First-principles data

When antifluorite Li2Te [Fm-3m] (+2.25% uniaxial strain along [001]) is calculated with PBEsol+D3(BJ), the energy relative to the unstrained cell is 1.307 meV/atom and the uniaxial stress, positive in tension is 0.878 GPa.
We ran GGA-PBE on intermetallic NiAuPb₄ [I422] and found that its density is 12.17 g/cm³, its mean distance to the nearest neighbour is 2.986 Å, its lattice constant a is 7.212 Å, its lattice constant c is 5.688 Å and its mean distance from the Ni site to its 10 nearest neighbours is 3.014 Å.
When Pb₃S₂Se₃Sn₂ [R-3m] is calculated with PET-MAD-S 1.6 (machine-learned potential) (remark: without LO-TO splitting), the highest zone-center phonon frequency is 222 cm⁻¹.
We ran PET-OMAD-S+D3(BJ) (machine-learned potential) on GaIn₃Se₂Te₂ [P3m1] (+0.8% equibiaxial strain in (0001)) and found that its volume is 29 Å³ per atom.
We ran PET-OMAD-S (machine-learned potential) on TiSiC2 [P3m1] (+1.6% biaxial strain in the (0001) plane, other dimensions held) and found that its energy relative to the unstrained cell is 7.786 meV/atom and its mean in-plane stress, positive in tension is 6.468 GPa.
When Ta3Nb2VN6 [Pm] (-3% biaxial strain in the (100) plane, other dimensions held) is calculated with PET-OMat-S (machine-learned potential), the energy relative to the unstrained cell is 51.32 meV/atom and the mean in-plane stress, positive in tension is -27.86 GPa.
We ran GGA-PBEsol on HgSeTeZn [R3m] (remark: doubtful) and found that its elastic constant C44 is 15.85 GPa, its Poisson's ratio (Hill average) is 0.358, its longitudinal speed of sound in a polycrystal is 3.148 km/s, its transverse speed of sound in a polycrystal is 1.479 km/s and its elastic Debye temperature is 162.6 K.
We ran LDA on AsCu₆SbSe₈ [Amm2] and found that its calculated band gap is 0.0 eV.